DFT results

Crystal; Symmetry; Case; Method; Remark; Specific surface energy [J/m2]
Cu2CdGeSSe3; Cm; (010) surface, 16.0 Å film; PBEsol+D3(BJ); doubtful: it includes the strain energy of another functional's geometry; 0.8
Ba2Ta2O7 (110) surface; C2/m; 6.2 Å thick layer; LDA; doubtful: it includes the strain energy of another functional's geometry; 0.6
Zr3FeN (110) surface; Cmcm; 6.2 Å thick layer; r2SCAN+rVV10; -; 2.3
Y4CSn2 (100) surface; I4/mmm; 11.8 Å thick layer; HISS; doubtful: it includes the strain energy of another functional's geometry; 1.3